According to GGA-PBEsol, KNaS$_{2}$O$_{5}$ [P2$_{1}$/m] has a formation energy of -1.60 eV per atom. According to LDA, BaSrScTaO6 [Cm] (remark: doubtful: it includes the strain energy of another functional's geometry) has a formation energy of -3.61 eV per atom. According to PBEsol+D3, Cd2MgZn3Te6 [P1] has a formation energy of -0.32 eV per atom. According to r2SCAN+rVV10, Re$_{3}$S$_{3}$Se$_{2}$Te [Cm] has a formation energy of -0.29 eV per atom. According to GGA-PBEsol, Na4BaSb2 [R-3m] has a formation energy of -0.60 eV per atom. At the r2SCAN+D3(BJ) level, BaRaCaTeO6 [F-43m] shows a formation energy of -2.66 eV per atom. According to r²SCAN, Ga$_{2}$Si$_{2}$O$_{7}$ [C2/m] has a formation energy of -2.54 eV per atom. At the PET-MAD-S 1.6 (machine-learned potential) level, IrAsTe [P2$_{1}$3] shows a formation energy of -0.50 eV per atom.